Calculated properties

Calculations on the (101) orthorhombic BiSeBr surface (space group Pnma) (terminated by Br over Br and Bi, from the bulk band edges) with r2SCAN+rVV10 yield an E_vac − E_VBM of 6.30 eV. Calculations on the (010) orthorhombic Sc2Se3 surface (space group Fddd) (terminated by Sc2Se3 over Sc2Se3, from the bulk band edges) with r2SCAN yield an E_vac − E_VBM of 5.49 eV. With HSE06, we obtain for the (110) surface of GeV2O4F2 (space group Pnma) (ending in O over V, from the bulk band edges) an E_vac − E_VBM of 6.37 eV. With HSE06, we obtain for the (001) triclinic Cu3Cr4(PO4)6 surface (space group P-1) (terminated by a half layer of O over Cr, from the bulk band edges) an E_vac − E_VBM of 7.51 eV. With r2SCAN+rVV10, we obtain for the (10-11) surface of CaAl2Si2-type BaMg2As2 (space group P-3m1) (ending in Mg over As, from the bulk band edges) an E_vac − E_VBM of 3.79 eV. Calculations on the (100) orthorhombic NaAuO2 surface (space group Cmcm) (terminated by NaAuO2 over NaAuO2, from the bulk band edges) with r2SCAN yield an E_vac − E_VBM of 5.35 eV. With HSE06, we obtain for a (001) slab of alphaII-VO(PO4) (terminated by O over V, from the bulk band edges) an E_vac − E_VBM of 9.66 eV. With HSE06, we obtain for the (111) tetragonal Pb3SnTe4 surface (space group P4/mmm) (terminated by PbTe over PbTe and PbTe, from the bulk band edges) an E_vac − E_VBM of 4.29 eV. With r2SCAN+U, we obtain for the (010) orthorhombic ZnFeF4 surface (space group Cmmm) (terminated by F over ZnFeF2, from the bulk band edges) an E_vac − E_VBM of 5.69 eV. Calculations on the (01-12) rhombohedral PbNiF6 surface (space group R-3) (terminated by F over 2 F, from the bulk band edges) with HSE06 yield an E_vac − E_VBM of 10.34 eV. With HSE06, we obtain for the (100) surface of Zn2SnSe4 (space group I-42m) (ending in 2 Se over Zn2Sn, from the bulk band edges) an E_vac − E_VBM of 6.65 eV. With r2SCAN+rVV10, we obtain for the (010) orthorhombic CuHgSCl surface (space group Pmma) (terminated by HgS over CuCl, from the bulk band edges) an E_vac − E_VBM of 4.72 eV. With HSE06, we obtain for the (001) tetragonal Sr2MnTeO6 surface (space group I4/m) (terminated by a half layer of Sr over O, from the bulk band edges) an E_vac − E_VBM of 3.60 eV. Calculations on the (001) tetragonal Ag2ZnGeTe4 surface (space group I-4) (terminated by a half layer of AgZn over 2 Te, from the bulk band edges) with HSE06 yield an E_vac − E_VBM of 4.46 eV. With HSE06, we obtain for the (101) scheelite-type LiBiF4 surface (terminated by F over Li, from the bulk band edges) an E_vac − E_VBM of 8.50 eV. With HSE06, we obtain for the (101) surface of zircon-type ScVO4 (space group I41/amd) (ending in Sc over 2 O, from the bulk band edges) an E_vac − E_VBM of 7.59 eV. Calculations on the (0001) surface of In2VTe4 (space group P-3m1) (ending in Te over In, from the bulk band edges) with r2SCAN+rVV10 yield an E_vac − E_VBM of 4.50 eV. Calculations on the (001) monoclinic C4H14CdCl4N2 surface (space group P2_1/c) (terminated by HCl over H, from the bulk band edges) with HSE06 yield an E_vac − E_VBM of 7.86 eV. With HSE06, we obtain for the (10-11) rhombohedral BiCr3(BO3)4 surface (space group R32) (terminated by O over O and Cr, from the bulk band edges) an E_vac − E_VBM of 7.24 eV. With r2SCAN, we obtain for the (11-20) surface of Cu3NbSeS3 (space group R3m) (ending in half a plane of Cu2S2 over CuNbSeS, from the bulk band edges) an E_vac − E_VBM of 4.93 eV. Calculations on the (110) tetragonal HfTi2Pt4Sb4 surface (space group I-42m) (terminated by Pt over Ti2Sb2, from the bulk band edges) with r2SCAN yield an E_vac − E_VBM of 4.77 eV. Calculations on the (111) cubic AlNb4Te4Se4 surface (space group F-43m) (terminated by Al over Se, from the bulk band edges) with HSE06 yield an E_vac − E_VBM of 5.70 eV. Calculations on the (100) monoclinic BaSi(PO4)2 surface (space group C2/m) (terminated by O over O, from the bulk band edges) with HSE06 yield an E_vac − E_VBM of 10.11 eV. With r2SCAN, we obtain for the (011) triclinic CuAuF5 surface (space group P-1) (terminated by F over F and CuAuF, from the bulk band edges) an E_vac − E_VBM of 7.81 eV.